Relaxed structures from a DFT study of Zn on Si's site near the interface of amorphous SiO2 on amorphous InGaZnO4

They can include metastable forms and reference structures, such as a clean host or a free molecule. Learned potentials proposed many of the starting structures, and made any amorphous part.

A periodic cell (Ga20In20O150Si34Zn21, charge +2), relaxed in r2SCAN:
245
Lattice="11 0 0 0 11 0 0 0 26.3236" pbc="T T T"
O 6.837 4.455 0.045
Si 9.331 10.064 0.153
O 7.65 9.868 0.251
O 6.702 1.796 0.36
O 4.784 9.957 0.449
O 1.561 7.39 0.515
O 9.717 0.522 0.631
Zn 8.85 2.154 0.551
O 4.608 3.629 0.592
Zn 0.397 5.758 0.599
Ga 6.324 0.07 0.794
In 5.358 5.713 0.907
O 2.05 10.282 0.886
O 1.974 2.517 0.959
O 9.482 5.989 1.011
O 6.59 7.394 1.156
O 10.039 8.976 1.164
In 8.575 7.576 1.865
Ga 0.959 8.695 1.866
Zn 2.998 3.803 1.992
In 1.845 0.914 2.229
O 9.12 3.139 2.202
O 1.062 4.725 2.231
Zn 4.635 9.373 2.578
O 6.128 10.854 2.587
O 4.287 5.342 2.685
O 2.725 8.415 2.847
Ga 10.743 3.555 2.909
O 0.008 7.454 3.086
O 6.056 2.832 3.196
O 0.732 10.215 3.206
O 3.519 10.905 3.331
O 0.567 2.038 3.537
Zn 7.893 2.423 3.462
O 3.239 2.55 3.505
Zn 3.704 6.968 3.731
O 8.177 8.538 3.675
Ga 5.563 4.489 3.798
O 7.013 5.626 3.939
Zn 0.83 5.894 3.901
Zn 7.427 10.271 3.924
In 5.042 1.196 4.02
O 5.164 8.233 4.229
Ga 2.286 9.781 4.156
O 8.586 0.809 4.312
O 10.377 4.505 4.53
In 10.673 0.566 4.727
In 9.989 8.156 4.76
O 2.445 6.127 4.948
Zn 6.846 7.401 4.873
Ga 2.536 2.189 5.175
O 6.188 10.882 5.337
In 8.415 4.923 5.372
O 1.78 0.522 5.461
O 4.793 4.578 5.47
O 7.307 3.142 5.63
O 2.703 8.98 5.731
O 10.566 9.796 5.807
O 4.257 1.867 5.943
O 8.609 6.949 5.85
Zn 5.025 9.297 5.959
O 0.203 6.986 6.104
O 1.882 3.537 6.32
Zn 10.881 3.649 6.343
Ga 3.181 4.96 6.296
In 7.916 1.221 6.397
O 10.126 1.837 6.384
Ga 1.918 7.486 6.483
Ga 5.66 3.504 6.751
O 6.234 7.94 6.933
O 9.449 4.763 7.305
In 2.05 10.462 7.281
O 3.037 6.38 7.452
Ga 10.007 6.617 7.503
O 4.286 10.133 7.586
O 8.186 10.515 7.554
Ga 4.529 0.959 7.664
O 6.152 1.827 7.654
O 6.59 4.907 7.703
Zn 10.05 9.799 7.663
O 4.024 3.896 7.91
Ga 7.522 8.829 7.906
O 1.565 8.621 8.193
O 2.775 1.238 8.282
Zn 5.652 6.6 8.349
O 9.217 8.104 8.304
Zn 10.37 1.653 8.376
Ga 2.408 3.03 8.44
O 8.514 2.221 8.507
O 0.329 10.987 8.499
Ga 7.98 4.035 8.613
O 0.569 3.232 8.773
O 0.369 6.148 8.772
Ga 6.84 1.448 9.445
In 2.287 6.949 9.39
O 4.359 7.622 9.482
O 6.856 9.059 9.627
O 5.071 0.684 9.73
Ga 10.78 4.671 9.657
Zn 4.865 4.124 9.825
In 4.779 9.593 9.771
O 8.947 4.91 9.949
O 6.645 3.277 9.962
Zn 0.925 9.619 9.959
O 3.156 3.054 10.246
O 6.253 6.066 10.431
O 3.46 5.576 10.58
O 2.829 10.106 10.724
O 10.326 10.32 10.83
O 7.709 0.687 10.909
In 3.133 1.121 10.903
In 8.389 9.553 10.922
O 1.365 8.017 11.071
Ga 7.912 5.868 11.209
O 0.537 4.981 11.322
Ga 4.764 6.734 11.318
O 9.797 2.531 11.397
Zn 2.371 4.269 11.521
O 8.929 7.342 11.656
Ga 10.589 0.899 11.799
In 7.776 2.703 11.82
O 1.28 1.604 11.931
O 4.763 8.514 12.027
O 5.743 2.529 12.383
In 0.151 6.914 12.351
Zn 10.604 3.847 12.609
O 7.617 4.676 12.593
In 2.694 8.964 12.72
O 7.58 9.479 12.864
O 3.612 1.093 12.998
O 4.557 5.729 13.064
O 9.9 0.055 13.355
O 2.185 6.888 13.367
Si 5.095 1.52 13.514
O 2.435 4.183 13.451
Ga 5.738 9.192 13.535
O 10.23 5.509 13.62
Zn 8.506 7.888 13.584
O 5.938 0.137 13.661
Zn 7.909 0.225 13.707
O 10.399 8.406 13.666
O 1.347 10.202 13.726
In 5.95 4.26 13.874
Si 3.102 5.638 13.89
In 1.909 2.023 13.954
O 8.213 2.112 13.996
O 10.853 2.679 14.113
Si 10.817 9.904 14.122
O 6.612 7.717 14.357
O 4.065 9.245 14.493
O 5.046 2.561 14.733
Si 9.465 2.562 14.965
Si 9.76 5.472 15.172
O 8.639 6.665 15.364
O 9.088 4.045 15.506
O 6.364 5.282 15.539
O 3.424 5.671 15.47
Si 6.984 6.728 15.615
O 10.337 10.048 15.67
O 2.152 2.046 15.928
O 0.033 5.727 16.104
Si 4.04 9.708 16.075
O 9.726 1.564 16.195
O 5.373 10.597 16.274
O 7.882 10.797 16.43
O 2.731 10.547 16.482
Si 9.486 0.025 16.638
O 4.387 3.761 17.034
Si 3.581 5.142 17.006
O 6.633 7.427 17.015
Si 2.47 1.031 17.125
O 4.192 8.455 17.062
Si 6.506 0.21 17.234
O 6.294 1.811 17.343
O 2.078 4.987 17.604
Si 0.563 5.553 17.617
Si 4.963 2.561 17.927
Si 5.245 7.526 17.865
O 3.781 1.451 17.994
O 4.454 6.128 17.957
O 1.236 0.988 18.157
O 9.914 10.78 18.16
O 0.531 7.039 18.262
O 10.57 4.577 18.445
O 6.495 10.582 18.724
Si 10.902 0.749 19.019
O 10.054 2.106 19.248
O 5.728 8.133 19.289
O 5.384 3.135 19.385
O 2.558 8.182 19.548
Si 10.335 3.614 19.726
Si 1.127 7.435 19.7
Si 5.846 9.658 19.883
O 4.305 10.053 20.219
O 3.149 4.077 20.335
O 0.279 0.077 20.422
O 1.348 6.071 20.533
O 0.14 8.437 20.497
O 0.67 3.55 20.625
Si 4.726 3.924 20.623
O 9.114 4.156 20.664
O 5.298 5.435 20.803
Si 3.307 8.919 20.791
Si 1.8 4.607 21.021
Si 0.589 9.775 21.313
O 6.645 9.778 21.275
O 4.093 7.775 21.636
O 2.166 9.642 21.676
O 4.955 3.094 21.991
Si 5.055 6.526 21.976
Si 8.802 3.994 22.242
O 6.522 7.075 22.351
O 7.53 3.043 22.488
O 1.984 4.722 22.617
O 10.794 9.898 22.691
O 6.026 0.863 22.812
Si 6.69 10.388 22.798
Si 6.087 2.458 22.948
O 8.933 8.062 22.931
O 10.137 3.471 22.985
O 8.504 5.429 22.996
O 8.274 10.613 23.113
O 4.401 5.744 23.248
Si 7.853 6.91 23.207
Si 9.427 9.536 23.426
Si 2.96 5.209 23.799
O 6.022 9.451 23.925
O 5.778 2.893 24.484
O 2.263 6.494 24.521
Si 10.524 3.444 24.562
O 0.617 2.318 24.842
O 3.102 3.956 24.785
O 7.513 6.893 24.816
O 9.74 9.55 25.006
O 2.911 9.043 25.148
O 10.834 4.928 25.199
O 9.056 3.171 25.291
Zn 2.375 2.333 25.433
O 3.448 0.781 25.451
In 8.625 5.252 25.629
In 6.122 8.376 25.639
Si 2.729 7.513 25.671
Si 5.91 3.115 26.067
O 4.268 7.108 26.122
Si 3.243 10.333 26.084

A periodic cell (Ga20In20O150Si34Zn21, charge +3, net moment 1 μB), relaxed in r2SCAN:
245
Lattice="11 0 0 0 11 0 0 0 26.3236" pbc="T T T"
O 6.839 4.429 0.093
O 7.641 9.872 0.239
Si 9.323 10.078 0.16
O 6.641 1.795 0.335
O 4.51 3.679 0.335
Zn 8.831 2.157 0.548
O 1.557 7.377 0.519
O 4.775 9.91 0.465
Zn 0.384 5.758 0.608
O 9.69 0.527 0.679
Ga 6.297 0.063 0.779
In 5.355 5.711 0.895
O 2.037 10.267 0.89
O 1.936 2.539 0.981
O 9.474 5.987 1.031
O 6.584 7.391 1.154
O 10.026 8.981 1.167
In 8.562 7.583 1.86
Ga 0.945 8.702 1.862
Zn 2.871 3.854 2.07
In 1.82 0.917 2.223
O 9.082 3.15 2.197
O 1.01 4.739 2.261
O 4.256 5.312 2.648
Zn 4.607 9.378 2.562
O 6.102 10.871 2.577
Ga 10.7 3.552 2.917
O 2.717 8.418 2.857
O 10.984 7.476 3.097
O 6.02 2.841 3.165
O 0.716 10.223 3.206
O 3.496 10.908 3.334
Zn 7.852 2.403 3.432
O 0.54 2.043 3.543
O 3.215 2.565 3.529
Zn 3.665 6.947 3.712
O 8.136 8.552 3.674
Ga 5.519 4.481 3.797
O 6.96 5.636 3.943
Zn 0.768 5.9 3.918
Zn 7.392 10.292 3.919
In 5.007 1.209 4.017
O 5.154 8.195 4.23
Ga 2.263 9.789 4.161
O 8.562 0.82 4.317
O 10.329 4.498 4.542
In 10.649 0.572 4.731
In 9.954 8.175 4.758
O 2.403 6.129 4.946
Zn 6.823 7.414 4.871
Ga 2.511 2.191 5.188
O 6.14 10.886 5.336
In 8.374 4.912 5.367
O 1.761 0.522 5.478
O 4.758 4.595 5.469
O 7.251 3.144 5.635
O 2.696 8.975 5.733
O 8.524 6.961 5.789
O 10.592 9.791 5.806
O 4.236 1.884 5.962
Zn 4.99 9.318 5.962
O 0.144 6.981 6.111
O 1.846 3.538 6.334
Zn 10.842 3.643 6.349
Ga 3.146 4.965 6.301
In 7.876 1.229 6.399
O 10.097 1.827 6.401
Ga 1.877 7.482 6.459
Ga 5.614 3.498 6.747
O 6.228 7.951 6.92
O 9.406 4.786 7.29
In 2.03 10.455 7.288
O 2.99 6.392 7.444
O 8.195 10.506 7.513
Ga 10.028 6.59 7.565
Zn 10.045 9.778 7.648
O 4.26 10.137 7.608
Ga 4.497 0.964 7.672
O 6.12 1.829 7.678
O 6.545 4.899 7.726
O 3.982 3.901 7.902
Ga 7.513 8.845 7.911
O 1.507 8.628 8.195
O 2.735 1.233 8.293
O 9.2 8.086 8.277
Zn 10.311 1.659 8.393
Ga 2.362 3.032 8.424
Zn 5.665 6.606 8.37
O 8.463 2.239 8.524
O 0.278 10.991 8.533
Ga 7.941 4.046 8.633
O 0.525 3.22 8.774
O 0.377 6.114 8.798
In 2.286 6.954 9.387
Ga 6.801 1.477 9.47
O 4.355 7.64 9.464
O 6.853 9.11 9.626
Ga 10.772 4.643 9.701
O 5.031 0.707 9.76
Zn 4.817 4.126 9.801
In 4.768 9.612 9.79
O 8.939 4.934 9.932
O 6.592 3.295 10.023
Zn 0.903 9.608 9.973
O 3.111 3.066 10.231
O 6.287 6.141 10.424
O 3.481 5.582 10.57
O 2.803 10.106 10.721
O 10.312 10.345 10.828
O 7.663 0.722 10.935
In 3.077 1.126 10.868
In 8.341 9.617 10.98
O 1.367 8.019 11.067
Ga 7.938 5.914 11.196
O 0.541 4.994 11.342
Ga 4.774 6.76 11.298
O 9.799 2.575 11.394
Zn 2.376 4.285 11.528
O 8.953 7.379 11.661
Ga 10.566 0.936 11.798
O 1.262 1.617 11.924
In 7.789 2.698 11.851
O 4.769 8.537 12.02
In 0.154 6.927 12.36
O 5.732 2.624 12.518
Zn 10.603 3.876 12.643
O 7.658 4.699 12.567
In 2.7 8.971 12.734
O 7.579 9.496 12.922
O 3.599 1.117 12.975
O 4.565 5.759 13.044
O 9.901 0.061 13.338
O 2.195 6.897 13.367
Si 5.065 1.485 13.515
O 2.453 4.187 13.451
O 10.243 5.539 13.647
Zn 8.537 7.902 13.601
Ga 5.752 9.166 13.554
O 5.92 0.148 13.689
O 10.437 8.428 13.675
O 1.371 10.249 13.72
Zn 7.91 0.214 13.86
In 1.863 1.993 13.946
In 6.018 4.413 13.854
Si 3.112 5.643 13.883
O 8.215 2.129 14.014
O 10.848 2.687 14.134
Si 10.841 9.932 14.113
O 6.618 7.683 14.368
O 4.071 9.222 14.5
O 5.08 2.636 14.684
Si 9.459 2.59 14.989
Si 9.791 5.5 15.205
O 8.678 6.699 15.403
O 9.102 4.077 15.523
O 3.481 5.667 15.451
O 6.421 5.282 15.588
Si 7.025 6.743 15.649
O 10.372 10.094 15.661
O 2.293 2.001 15.879
O 0.074 5.731 16.13
Si 4.045 9.66 16.093
O 9.711 1.59 16.219
O 5.387 10.546 16.273
O 7.898 10.788 16.385
O 2.748 10.502 16.522
Si 9.503 0.041 16.64
O 4.429 3.71 16.956
Si 3.636 5.109 16.979
O 6.666 7.447 17.041
Si 2.501 1.009 17.119
O 4.2 8.401 17.069
Si 6.522 0.168 17.224
O 6.298 1.77 17.312
O 2.138 4.95 17.578
Si 0.625 5.518 17.632
Si 4.983 2.537 17.912
O 4.521 6.067 17.946
Si 5.268 7.493 17.88
O 3.795 1.438 18.015
O 1.221 1.011 18.096
O 9.911 10.781 18.161
O 0.594 6.978 18.323
O 10.655 4.511 18.444
O 6.525 10.54 18.711
Si 10.929 0.733 19.012
O 10.082 2.078 19.299
O 5.42 3.17 19.335
O 5.734 8.101 19.308
O 2.605 8.122 19.602
Si 10.401 3.587 19.747
Si 1.171 7.382 19.766
Si 5.87 9.631 19.884
O 4.332 10.033 20.228
O 3.191 4.085 20.323
O 0.358 0.032 20.383
O 0.178 8.4 20.535
Si 4.769 3.937 20.591
O 1.375 6.04 20.642
O 0.729 3.506 20.66
O 9.195 4.188 20.665
O 5.334 5.446 20.807
Si 3.346 8.899 20.825
Si 1.853 4.564 21.066
Si 0.629 9.755 21.32
O 6.678 9.755 21.269
O 4.143 7.776 21.69
O 2.202 9.622 21.705
O 5.014 3.084 21.94
Si 5.118 6.529 21.988
Si 8.857 3.991 22.231
O 6.587 7.077 22.345
O 7.601 3.007 22.413
O 2.097 4.615 22.669
O 10.816 9.919 22.685
O 6.057 0.851 22.786
Si 6.711 10.37 22.79
Si 6.155 2.445 22.879
O 10.183 3.468 22.994
O 8.53 5.405 23.016
O 8.995 8.044 22.975
O 8.292 10.593 23.114
Si 7.903 6.897 23.221
O 4.488 5.74 23.282
Si 9.462 9.54 23.434
Si 3.047 5.219 23.811
O 6.029 9.447 23.921
O 5.874 2.932 24.404
O 2.291 6.463 24.522
Si 10.538 3.435 24.574
O 0.639 2.304 24.828
O 3.17 3.923 24.821
O 7.527 6.874 24.825
O 9.771 9.593 25.017
O 2.896 9.023 25.147
O 10.842 4.915 25.221
O 9.063 3.164 25.29
O 3.484 0.743 25.478
Zn 2.371 2.232 25.458
In 8.628 5.236 25.649
In 6.133 8.366 25.628
Si 2.725 7.497 25.676
Si 5.922 3.12 25.985
O 4.266 7.1 26.12
Si 3.241 10.301 26.093

A periodic cell (Ga20In20O150Si34Zn21, charge +1, net moment 1 μB), relaxed in r2SCAN:
245
Lattice="11 0 0 0 11 0 0 0 26.3236" pbc="T T T"
O 6.846 4.436 0.122
O 7.649 9.896 0.225
Si 9.336 10.078 0.15
O 6.636 1.802 0.306
O 4.518 3.7 0.32
Zn 8.857 2.161 0.542
O 1.572 7.374 0.533
O 4.782 9.927 0.482
O 9.721 0.531 0.627
Zn 0.407 5.751 0.62
Ga 6.306 0.078 0.791
In 5.391 5.73 0.949
O 2.037 10.287 0.886
O 1.951 2.551 1
O 9.509 5.978 1.066
O 6.673 7.372 1.15
O 10.043 8.983 1.151
In 8.648 7.571 1.944
Ga 0.935 8.706 1.893
Zn 2.853 3.881 2.114
In 1.807 0.924 2.236
O 9.101 3.145 2.193
O 1.013 4.758 2.287
Zn 4.617 9.402 2.6
O 6.125 10.898 2.584
O 4.268 5.316 2.662
Ga 10.697 3.568 2.943
O 2.649 8.427 2.87
O 10.914 7.482 3.11
O 6.031 2.848 3.16
O 0.704 10.252 3.208
O 3.491 10.924 3.325
Zn 7.865 2.397 3.425
O 3.236 2.585 3.534
O 0.558 2.067 3.573
Zn 3.66 6.982 3.726
O 8.151 8.556 3.714
Ga 5.543 4.486 3.815
O 6.987 5.632 3.938
In 5.015 1.22 4.02
Zn 0.743 5.933 3.971
Zn 7.388 10.289 3.956
O 5.124 8.24 4.182
Ga 2.252 9.813 4.177
O 8.566 0.818 4.312
O 10.32 4.518 4.556
In 10.644 0.587 4.763
In 9.944 8.185 4.829
O 2.418 6.127 4.932
Zn 6.802 7.41 4.861
Ga 2.51 2.21 5.182
O 6.116 10.905 5.344
In 8.366 4.933 5.394
O 1.786 0.537 5.468
O 4.772 4.612 5.479
O 7.241 3.154 5.651
O 2.716 8.989 5.733
O 10.672 9.789 5.827
O 8.583 6.954 5.899
Zn 4.976 9.306 5.948
O 4.248 1.914 5.96
O 0.189 6.962 6.115
O 1.851 3.551 6.327
Ga 3.146 4.98 6.285
In 7.882 1.246 6.409
O 10.071 1.86 6.387
Zn 10.842 3.649 6.37
Ga 1.891 7.52 6.51
Ga 5.613 3.501 6.761
O 6.188 7.944 6.909
O 9.392 4.752 7.325
In 2.031 10.472 7.292
O 8.235 10.455 7.377
O 3.013 6.386 7.451
Ga 9.981 6.604 7.524
Ga 4.522 0.971 7.641
O 4.259 10.156 7.617
O 6.129 1.839 7.722
O 6.541 4.891 7.748
Zn 10.079 9.79 7.687
Ga 7.514 8.831 7.827
O 3.985 3.907 7.904
O 1.543 8.6 8.173
O 2.788 1.254 8.315
Zn 5.632 6.628 8.336
O 9.188 8.101 8.335
Zn 10.343 1.641 8.375
Ga 2.37 3.043 8.428
O 0.35 0.004 8.48
O 8.463 2.192 8.581
Ga 7.958 4.021 8.617
O 0.537 3.232 8.755
O 0.332 6.126 8.796
In 2.262 6.944 9.394
O 4.333 7.66 9.473
O 6.849 9.188 9.534
Ga 6.815 1.477 9.567
Ga 10.774 4.638 9.709
O 5.074 0.704 9.832
Zn 4.821 4.136 9.776
In 4.768 9.624 9.765
O 6.592 3.32 10.041
O 8.93 4.88 9.97
Zn 0.925 9.631 9.97
O 3.107 3.077 10.243
O 6.312 6.224 10.392
O 3.525 5.579 10.553
O 2.819 10.104 10.735
O 10.251 10.306 10.742
In 3.08 1.127 10.825
In 8.403 9.428 10.85
O 7.729 0.796 11.085
O 1.386 8.009 11.082
Ga 7.938 5.936 11.166
O 0.606 4.996 11.317
Ga 4.782 6.795 11.269
O 9.882 2.635 11.39
Zn 2.465 4.3 11.57
O 9.001 7.357 11.626
Ga 10.48 0.903 11.656
In 7.871 2.874 11.819
O 1.228 1.457 11.88
O 4.765 8.549 12.025
In 0.181 6.896 12.348
O 5.742 2.648 12.501
O 7.595 4.811 12.59
Zn 10.882 3.8 12.69
In 2.699 8.985 12.7
O 7.533 9.427 12.751
O 3.605 1.106 12.942
O 4.552 5.841 13.056
O 9.908 0.074 13.284
Zn 7.879 0.308 13.251
O 2.18 6.998 13.437
Si 5.067 1.493 13.481
O 2.41 4.308 13.461
Ga 5.757 9.196 13.532
O 5.929 0.151 13.636
O 10.289 5.485 13.622
Zn 8.521 7.922 13.569
O 10.425 8.425 13.63
In 5.95 4.433 13.841
O 1.339 10.261 13.805
In 1.729 1.488 13.944
O 8.233 2.145 13.902
Si 3.093 5.722 13.897
Si 10.765 9.929 14.091
O 10.901 2.596 14.18
O 6.651 7.794 14.456
O 4.06 9.271 14.494
O 5.115 2.622 14.666
Si 9.448 2.533 14.93
Si 9.796 5.451 15.161
O 8.69 6.659 15.356
O 9.111 4.027 15.476
O 3.489 5.732 15.469
O 6.394 5.319 15.561
O 10.276 10.053 15.631
Si 7.05 6.755 15.656
O 2.378 1.876 15.788
O 0.055 5.693 16.125
Si 4.058 9.658 16.093
O 9.608 1.541 16.186
O 5.343 10.617 16.286
Si 9.439 0 16.642
O 2.74 10.426 16.613
O 7.853 10.697 16.573
O 4.41 3.728 16.945
Si 3.64 5.14 16.975
O 4.293 8.38 17.03
Si 2.527 0.98 17.104
O 6.743 7.381 17.107
Si 6.476 0.189 17.274
O 6.301 1.802 17.332
O 2.144 4.977 17.583
Si 0.611 5.485 17.619
Si 4.973 2.562 17.9
Si 5.319 7.476 17.89
O 3.796 1.45 18.014
O 4.533 6.069 17.971
O 1.234 1.076 18.058
O 9.98 10.747 18.132
O 0.524 6.934 18.337
O 10.682 4.441 18.433
O 6.382 10.607 18.781
Si 10.971 0.712 18.979
O 10.096 2.027 19.324
O 5.389 3.193 19.331
O 5.725 8.113 19.327
O 2.538 8.07 19.618
Si 10.423 3.54 19.749
Si 1.092 7.348 19.778
Si 5.79 9.639 19.924
O 4.242 9.983 20.276
O 0.449 10.997 20.33
O 3.188 4.162 20.353
O 0.103 8.386 20.526
Si 4.763 3.949 20.6
O 9.206 4.151 20.64
O 0.749 3.472 20.672
O 1.279 6.023 20.684
O 5.387 5.431 20.835
Si 3.281 8.824 20.853
Si 1.829 4.568 21.103
Si 0.592 9.731 21.307
O 6.601 9.77 21.308
O 4.093 7.701 21.695
O 2.137 9.516 21.758
O 4.995 3.065 21.932
Si 5.115 6.501 22.017
Si 8.848 3.987 22.208
O 7.589 2.997 22.379
O 6.553 7.112 22.381
O 10.743 9.97 22.635
O 2.086 4.613 22.7
O 6.022 0.862 22.837
Si 6.659 10.373 22.831
Si 6.146 2.457 22.883
O 8.506 5.419 22.925
O 8.974 8.054 22.946
O 10.168 3.485 22.989
O 8.242 10.593 23.138
Si 7.898 6.894 23.211
O 4.496 5.691 23.297
Si 9.425 9.547 23.427
Si 3.053 5.189 23.849
O 5.987 9.447 23.96
O 5.894 2.991 24.392
Si 10.523 3.461 24.576
O 2.331 6.457 24.551
O 0.617 2.328 24.831
O 7.555 6.859 24.816
O 3.18 3.901 24.854
O 9.764 9.572 24.999
O 10.837 4.941 25.215
O 2.915 9.017 25.167
O 9.041 3.19 25.278
O 3.473 0.742 25.46
Zn 2.342 2.222 25.472
In 8.641 5.251 25.707
Si 2.752 7.495 25.709
In 6.174 8.369 25.669
Si 5.934 3.14 25.981
Si 3.249 10.307 26.106
O 4.296 7.109 26.159

A periodic cell (Ga20In20O150Si34Zn21), relaxed in r2SCAN:
245
Lattice="11 0 0 0 11 0 0 0 26.3236" pbc="T T T"
O 6.385 4.281 0.181
Si 9.304 9.97 0.178
O 7.022 1.669 0.314
O 7.632 9.716 0.316
O 1.401 2.71 0.406
O 9.728 0.441 0.532
O 4.519 2.459 0.533
In 4.842 5.666 0.541
O 1.401 7.66 0.461
Zn 8.987 2.124 0.606
Zn 0.311 5.927 0.647
Ga 6.351 0.035 0.717
O 6.563 7.035 0.831
O 2.675 10.845 0.839
O 9.39 6.09 1.071
O 9.918 8.929 1.274
In 8.307 7.591 1.896
Ga 0.721 8.668 2.009
In 1.78 1.271 2.059
Zn 3.987 9.85 2.057
O 8.896 3.283 2.175
O 0.801 4.906 2.312
O 5.798 10.738 2.425
O 4.278 5.455 2.534
O 2.6 8.587 2.793
Ga 10.499 3.709 2.889
Zn 2.584 4.506 2.939
O 0.655 10.357 3.006
O 5.906 2.875 3.119
O 10.889 7.523 3.238
O 0.282 2.092 3.272
O 3.312 0.147 3.42
Zn 7.751 2.469 3.445
O 2.914 2.701 3.442
Ga 5.538 4.591 3.661
Zn 3.62 7.188 3.739
O 7.968 8.542 3.68
Zn 7.137 10.249 3.827
O 7.002 5.666 3.914
In 4.962 1.25 3.972
Ga 2.095 9.981 4.144
O 8.402 0.771 4.155
Zn 0.532 5.98 4.188
O 5.056 8.177 4.453
In 10.494 0.644 4.561
O 10.204 4.51 4.59
O 2.437 5.835 4.567
In 9.756 8.243 4.806
Zn 6.704 7.364 4.984
Ga 2.449 2.212 5.171
O 6.064 10.951 5.301
O 1.568 0.614 5.41
O 4.736 4.606 5.359
O 7.195 3.124 5.538
In 8.265 4.928 5.452
O 2.441 9.059 5.668
O 10.438 9.89 5.728
O 4.16 1.915 5.879
O 8.523 6.96 5.908
Zn 4.953 9.315 5.996
O 0.139 6.994 6.054
Ga 3.109 5.027 6.178
In 7.806 1.209 6.307
O 9.974 1.842 6.275
O 1.793 3.587 6.289
Zn 10.775 3.617 6.366
Ga 1.717 7.692 6.636
Ga 5.561 3.532 6.673
O 6.19 7.968 7.042
O 9.389 4.782 7.316
O 2.876 6.452 7.292
In 1.912 10.567 7.254
Ga 9.929 6.626 7.493
O 4.144 10.157 7.549
O 8.078 10.544 7.526
Ga 4.449 0.975 7.628
O 6.05 1.87 7.588
O 6.573 4.923 7.592
Zn 9.958 9.903 7.62
O 3.945 3.989 7.839
Ga 7.489 8.852 7.963
O 2.697 1.314 8.171
O 1.51 8.684 8.232
Zn 10.261 1.679 8.336
O 9.213 8.161 8.273
O 8.412 2.246 8.448
Ga 2.327 3.093 8.364
Zn 5.699 6.601 8.4
O 0.246 0.035 8.467
Ga 7.901 4.047 8.606
O 0.484 3.268 8.716
O 0.33 6.174 8.748
Ga 6.761 1.503 9.378
In 2.26 6.949 9.389
O 4.309 7.617 9.447
Ga 10.729 4.697 9.65
O 4.987 0.711 9.652
O 6.821 9.102 9.675
In 4.722 9.604 9.734
Zn 4.767 4.099 9.794
O 6.554 3.336 9.906
O 8.899 4.92 9.919
Zn 0.874 9.663 10.01
O 3.064 3.059 10.178
O 6.285 6.146 10.417
O 3.454 5.559 10.566
O 2.808 10.137 10.712
O 7.62 0.748 10.82
In 3.099 1.151 10.927
In 8.329 9.738 10.942
O 10.293 10.386 10.88
O 1.373 8.005 11.075
Ga 7.918 5.857 11.234
O 0.492 4.993 11.315
Ga 4.763 6.727 11.304
O 9.752 2.555 11.438
Zn 2.312 4.255 11.505
O 8.994 7.266 11.706
In 7.723 2.656 11.813
Ga 10.573 0.947 11.864
O 1.267 1.658 11.96
O 4.764 8.517 11.983
O 5.695 2.532 12.33
In 0.146 6.919 12.371
Zn 10.541 3.886 12.645
O 7.629 4.639 12.589
In 2.704 8.952 12.693
O 7.616 9.511 12.878
O 3.588 1.111 13.004
O 4.58 5.721 13.046
O 9.925 0.088 13.436
O 2.457 4.177 13.431
O 2.212 6.883 13.365
Si 5.089 1.533 13.493
Ga 5.779 9.193 13.476
O 5.927 0.143 13.608
Zn 8.543 7.904 13.555
O 10.435 8.427 13.705
O 1.39 10.207 13.702
O 10.383 5.523 13.773
Zn 7.901 0.211 13.895
In 5.953 4.205 13.883
Si 3.127 5.63 13.865
In 1.917 2.05 13.998
O 8.213 2.125 14.046
O 10.859 2.698 14.137
Si 10.868 9.925 14.133
O 6.639 7.701 14.31
O 4.108 9.203 14.451
O 5.054 2.517 14.748
Si 9.477 2.581 14.99
Si 9.803 5.484 15.286
O 8.668 6.672 15.393
O 6.389 5.276 15.513
O 3.43 5.637 15.454
O 9.109 4.054 15.56
Si 7.008 6.72 15.565
O 10.478 10.081 15.714
O 2.062 2.029 15.993
Si 4.095 9.686 16.016
O 9.767 1.601 16.241
O 5.458 10.536 16.213
O 7.967 10.8 16.322
O 10.957 5.708 16.384
O 2.813 10.56 16.403
Si 9.571 0.049 16.632
O 4.472 3.743 16.999
Si 3.626 5.093 16.974
O 6.634 7.431 16.958
O 4.194 8.456 17.042
Si 2.509 0.997 17.122
Si 6.583 0.178 17.151
O 6.357 1.77 17.307
O 2.15 4.848 17.609
Si 0.645 5.401 17.807
Si 5.254 7.508 17.809
Si 5.029 2.534 17.884
O 4.462 6.115 17.919
O 3.838 1.438 17.965
O 1.352 0.774 18.233
O 9.912 10.78 18.173
O 0.715 6.813 18.59
O 6.622 10.52 18.624
O 10.768 4.379 18.71
Si 0.02 0.544 19.093
O 5.769 8.098 19.23
O 5.473 3.133 19.331
O 10.334 1.934 19.525
O 2.738 8.115 19.669
Si 5.974 9.617 19.794
Si 10.572 3.438 20.012
Si 1.433 7.199 19.969
O 4.463 10.081 20.194
O 0.318 10.688 20.41
O 3.314 3.618 20.686
Si 4.908 3.826 20.667
O 5.138 5.431 20.775
O 1.893 5.887 20.791
Si 3.504 8.95 20.838
O 0.429 8.092 20.867
O 0.841 3.491 21
O 9.329 3.886 20.957
O 6.862 9.704 21.128
Si 2.096 4.397 21.381
Si 0.771 9.566 21.465
O 4.377 7.883 21.686
O 2.367 9.655 21.743
O 5.548 3.137 21.966
Si 5.215 6.536 21.957
O 6.789 6.838 22.128
Si 9.102 3.782 22.558
O 6.214 0.714 22.749
Si 6.886 10.241 22.673
O 10.986 9.74 22.848
O 7.949 2.71 22.884
Si 6.396 2.284 23.021
O 2.358 4.543 22.985
O 9.098 7.878 22.963
O 8.463 10.449 23.03
O 8.68 5.255 23.105
Si 7.998 6.722 23.17
O 4.599 5.929 23.347
O 10.44 3.365 23.384
Si 9.56 9.355 23.466
O 6.213 9.214 23.695
Si 3.167 5.496 24.02
O 2.329 6.843 24.383
O 5.867 2.677 24.502
O 3.242 0.992 24.745
O 7.421 6.768 24.699
Si 10.703 3.653 24.966
O 2.683 9.363 25.062
O 9.719 9.364 25.067
O 0.37 5.036 25.318
O 3.528 4.685 25.395
O 0.577 2.323 25.541
In 6.1 8.357 25.521
Zn 3.072 2.703 25.551
O 9.193 3.559 25.637
Si 2.57 7.858 25.623
Si 3.352 10.728 25.663
In 8.127 5.308 26.025
Si 5.89 2.755 26.121
O 4.937 10.23 26.129
O 4.09 7.51 26.202
